Crystal & Case & Method & Remark & Result \\
\hline
methylated amorphous SiO2 (a model of SiOCH), with 2.8 Si-CH3 and 1.4 OH per nm² & reaction O-H* + Ru(tmm)(CO)3 → O-Ru(CO)3(tmm·H)* (Ru(tmm)(CO)3 = tricarbonyl(trimethylenemethane)ruthenium), 1.45 nm² cell & HSE06-D3(BJ)//r²SCAN+rVV10 & not checked against measurements; one patch of a glass that a learned potential made; the slab may have a lower form & reaction energy (from the separated reactants to the adsorbed products) -0.82 eV \\
reaction Hdmpd* → dmpd* + H* on Ru(10-11) & Hdmpd: 2,4-dimethyl-1,3-pentadiene, dmpd: 2,4-dimethylpentadienyl & RPBE//rev-vdW-DF2 & not checked against measurements & reaction energy (each species adsorbed separately) -0.35 eV \\
acac detachment on Al/Co-terminated CoAl(110) (Al(N(CH3)2)(acac) → Al(N(CH3)2) + acac, all species adsorbed) & acac: acetylacetonate & RPBE//rev-vdW-DF2 & this method puts whole depositions too far uphill & reaction energy (each species adsorbed separately) 1.10 eV \\
loss of one H atom from adsorbed SiH2OH to the Mo(111) surface, leaving SiHOH* and H* & - & r²SCAN+rVV10//rev-vdW-DF2 & not checked against measurements & reaction energy (each species adsorbed separately) -0.18 eV \\
a-Ta2O5 with a surface OH coverage of 4.7 per nm² & reaction [C4H9S]* + MoO2Cl2 → Cl* + [C4H9S]MoO2Cl at a full inhibitor layer of butanethiol (bound by BuSH + OH* → C4H9S* + H2O; 3.1 per nm²), slab cell with a surface area of 1.27 nm² & optB88-vdW//r²SCAN+rVV10 & not checked against measurements; one patch of a glass that a learned potential made; the slab has a lower form & reaction energy (from the separated reactants to the adsorbed products) -1.24 eV; reaction energy (from the separated reactants to the separated products) 0.13 eV \\
CH3C(O)CC(CH2)O* + O* → CH3C(O)CC(CH)O* + OH* on Ir(211) & - & r²SCAN+rVV10//rev-vdW-DF2 & not checked against measurements & reaction energy (each species adsorbed separately) -0.16 eV \\
SiCl2I2* dissociation to SiClI2* + Cl* over the hexagonal MoSi2(10-11) surface with Si termination & - & optB88-vdW//rev-vdW-DF2 & not checked against measurements; the surface itself rearranges & reaction energy (each species adsorbed separately) -1.10 eV \\
CHC(ads) → CH(ads) + C(ads) on W(110) & - & r²SCAN+rVV10//rev-vdW-DF2 & not checked against measurements & reaction energy (each species adsorbed separately) -0.22 eV \\
Langmuir–Hinshelwood reaction O* + H2O* → 2 OH* on Rh(111) & - & RPBE//rev-vdW-DF2 & not checked against measurements & reaction energy (each species adsorbed separately) 0.53 eV \\
TiH(NH2)Cl* → Ti(NH2)Cl* + H* on N/Ti-terminated TiN(100) & - & RPBE//rev-vdW-DF2 & this method puts whole depositions too far uphill & reaction energy (each species adsorbed separately) 0.83 eV \\
hydrogenated amorphous silicon carbonitride (a-SiCN:H, 39 at.% H, Si36N22C28H54 cell) & reaction Si-H + H2S → Si-SH + H2 of one molecule with one Si-H bond, minimum over the sampled bonds of this type & r²SCAN on r²SCAN+rVV10 geometries & the same calculation in r2SCAN+rVV10 missed its lab check on reaction energies; the glass is a bond-switching model & reaction energy (from the free gas and the empty glass, with the by-product removed to the gas, negative if favourable) -0.59 eV \\
bare Cu(111) & reaction [C2H5S]* + Hf(NMe2)4 → NMe2* + [C2H5S]Hf(NMe2)3 (Hf(NMe2)4 = tetrakis(dimethylamido)hafnium) at a full inhibitor layer of ethanethiol (bound by EtSH → C2H5S* + ½ H2; 6.1 per nm²), less one molecule per cell,, 1.48 nm² cell & optB88-vdW//r²SCAN+rVV10 & not checked against measurements & reaction energy (from the separated reactants to the separated products) 1.13 eV \\